With GGA-PBEsol, we obtain for Sn substituting for V (site 2 of 3) in V5Mn6Ga (space group C2/m) (1 in 10) (remark: doubtful: it relaxed to a cell whose proportions differ from the given one's by over 8%) a DOS near E_F (about ±0.4 eV) of 0.672 states/eV per atom, a spin polarisation near the Fermi level of -43.27 %, a net spin magnetization integrated over the cell of 4.816 μB and a largest on-site spin moment of 0.834 μB.
With r²SCAN, we obtain for Ta replacing Zr (TaZr) (site 1 of 2) in HfZrMoN3 (space group P-6m2, no. 187) (substitution level 1/8) an a of 3.036 Å, a cell parameter along the c axis of 16.71 Å, an average distance from the impurity site to the 6 nearest atoms of 2.212 Å and a volume change per atom of -0.585 %.